Simulation summary

[PBEsol] TaInS2 in P-6m2, (11-20) surface, 9.8 Å film: E_surf = 1.2 J m⁻²
[PET-OMAD-S+D3(BJ) (machine-learned potential)] Li3As (11-20) in P6/mmm, slab thickness = 9.0 Å: E_surf = 0.8 J m⁻²
[r2SCAN] fcc Li (0 0 1), slab thickness = 8.6 Å (remark: doubtful: it includes the strain energy of another functional's geometry): E_surf = 0.5 J m⁻²
[PBE] MoP4 (0 0 1) in C2/c, slab thickness = 8.2 Å: E_surf = 1.0 J m⁻²
[PBEsol] CrSi2-type TaGe2 (0001), slab thickness = 6.7 Å: E_surf = 2.1 J m⁻²
[PBE] GeSiC2 (11-20) in R3m, slab thickness = 4.8 Å: E_surf = 1.7 J m⁻²
[SevenNet-l3i5 (machine-learned potential)] Al5GaN6 (10-10) in P31m, slab thickness = 14.1 Å: E_surf = 2.2 J m⁻²
[PBEsol] CoB4 (0 1 0) in Pnnm, slab thickness = 5.3 Å: E_surf = 3.5 J m⁻²